First-principles data

r²SCAN gives YMnRu (Imma) a resistivity times mean free path along worst axis of 22.2 ×10⁻¹⁶ Ω m².
r²SCAN+U predicts that Fe(PO4)F (C2/c) has a resistivity times mean free path along worst axis of 269 ×10⁻¹⁶ Ω m².
r²SCAN predicts that VFe5Ni6 (C2/m) has a resistivity times mean free path along worst axis of 14.2 ×10⁻¹⁶ Ω m² and a spin polarisation of current of -3 %.
r²SCAN predicts that Ca2PdZn3Al4 (P-4m2) has a resistivity times mean free path along worst axis of 15.3 ×10⁻¹⁶ Ω m².